[PET-OMat-S (machine-learned potential)] Cd6SeSTe4 (space group Cm): GH = 13.99 GPa, Young's modulus (Voigt–Reuss–Hill average) = 37.38 GPa, highest zone-center phonon frequency of the computed cell = 234.1 cm⁻¹, E_mix (ref. Cd₃STe₂ and Cd₃SeTe₂, both Cm) = 0.135 meV/atom, VRH Poisson's ratio = 0.336, longitudinal acoustic velocity (polycrystalline average) = 3.249 km/s
[revPBE] L12 Fe₃Ni(111) surface (space group Pm3̄m, cubic), 6.1 Å slab (remark: doubtful: it includes the strain energy of another functional's geometry): surface energy σ = 1.83 J/m2
[PBE0+D3(BJ)] In₂O₃(100) surface (space group C2/m, monoclinic), 19.3 Å slab: theoretical direct band gap = 2.990 eV [measured: bulk In2O3 (cubic, Ia-3): band gap 2.8 eV (direct)]
[PBEsol] Cd₆SSe₅ (space group P3m1, trigonal), neutral Cd vacancy (V_Cd) (site 2 of 6), 36-atom supercell: mean radial displacement of the defect's first coordination shell (positive outward) = -0.239 angstrom, maximum host-atom displacement Δr_max = 0.316 angstrom
[HSE06@PBE] ordered Cd₀.₅Hg₀.₅S(112̄0) surface (space group R3m, rhombohedral), 8.3 Å slab: theoretical direct band gap = 1.987 eV
[PBE] rock-salt ZrN (space group Fm-3m), (110) surface, 8.1 Å film: surface energy σ = 2.64 J/m2
[SevenNet-l3i5+D3(BJ) (machine-learned potential)] ordered K₁.₅Na₀.₅Se (space group P4̄m2, tetragonal): GH = 6.48 GPa, Young's modulus (Voigt–Reuss–Hill average) = 17.52 GPa, highest zone-center phonon frequency of the computed cell = 161.2 cm⁻¹, E_mix (ref. K₂Se and Na₂Se, both Fm3̄m) = 32.44 meV/atom
[PBE] HfTi2N3 (space group Immm), (001) surface, 18.5 Å film: mean nearest-neighbor separation = 2.130 angstrom, film thickness (nucleus to nucleus) = 16.91 angstrom, shortest nearest-neighbor distance = 2.027 angstrom
[PBE] ordered In₀.₇₅Al₀.₂₅N (space group R3m, rhombohedral), Pb-for-In substitution (Pb_In) (site 1 of 3), sublattice concentration 1/12: theoretical energy gap between occupied and unoccupied states = 0.000 eV
[r2SCAN] Sn2Ge3Si7 (space group P3m1): lattice parameter along the a axis = 3.993 angstrom, c-axis lattice parameter = 19.92 angstrom
[HSE06@PBE] MgBe₂As₂(112̄0) surface (space group P3̄m1, trigonal), 15.1 Å slab: theoretical band gap = 1.25 eV
[PBEsol] ordered Si₀.₅Ge₀.₅O₂(110) surface (space group C222₁, orthorhombic), 15.0 Å slab: theoretical band gap = 3.97 eV
[HSE06@PBE] ordered Sn₀.₅Ge₀.₅SSe (space group Pm, monoclinic): theoretical band gap = 0.96 eV
[PET-OMat-S+D3(BJ) (machine-learned potential)] Hf2ZrS5Se (space group Cm): volume per atom = 22.1 Å³ per atom
[PBEsol] RuPdGe2 (space group P21), (100) surface, 4.8 Å film: IP = 4.76 eV
[LDA] FePtGa₂(110) surface (space group P4/mmm, tetragonal), 10.5 Å slab (remark: doubtful: it includes the strain energy of another functional's geometry): surface energy σ = 1.56 J/m2
[RPBE] PdCd3 (space group Pm-3m), Fe substituting for Pd, 1 in 8: D(E) averaged from about 0.4 eV below to about 0.4 eV above EF = 0.352 states/eV per atom, near-EF spin polarization = -12.52 %, highest spin magnetic moment among all atomic sites = 2.668 Bohr magnetons
[revPBE] KCd13 (space group Fm-3c), Al substituting for Cd (12-fold site), 1 in 26 (remark: doubtful: the k-mesh, or the interpolation on it, may be too coarse): D(E) averaged from about 0.4 eV below to about 0.4 eV above EF = 0.211 states/eV per atom
[PBE] cubic Mn3Ga (space group Fm-3m), Fe substituting for Mn (next to 8 Mn), 1 in 24 (remark: not the ground state): lattice parameter along the a axis = 5.746 angstrom, average bond length at the dopant site (8 nearest neighbors) = 2.471 angstrom, relative variation of the volume per atom = -0.285 %
[PET-OMat-S (machine-learned potential)] FeNi₆ (space group C2/m, monoclinic): GH = 92.63 GPa, Young's modulus (Voigt–Reuss–Hill average) = 235.1 GPa, VRH Poisson's ratio = 0.269, longitudinal acoustic velocity (polycrystalline average) = 5.744 km/s, speed of sound (shear waves, polycrystal) = 3.228 km/s, θD from the mean sound velocity = 482.5 K
[HSE06] Mg₅ZnO₆(010) surface (space group Cmmm, orthorhombic), 19.0 Å slab: theoretical direct band gap = 4.980 eV
[PBEsol+D3] CdCl2-type MgCl₂, free-standing 2D crystal, 2 layers thick: mh* (harmonic average over directions) = 6.992 mₑ
[PBEsol] C (space group Fd-3m): theoretical widest band gap in the vicinity of the Fermi level = 3.994 eV, theoretical energy gap between occupied and unoccupied states = 3.994 eV [measured: band gap 5.47 eV (diamond II)]
[PBE] beta-Mn₂V₂O₇ (space group C2/m, monoclinic), In-for-Mn substitution (In_Mn), sublattice concentration 1/6: lattice parameter along the a axis = 6.381 angstrom, unit cell dimension b = 8.860 angstrom, c-axis lattice parameter = 5.087 angstrom, average bond length at the dopant site (6 nearest neighbors) = 2.199 angstrom, relative variation of the volume per atom = 1.404 %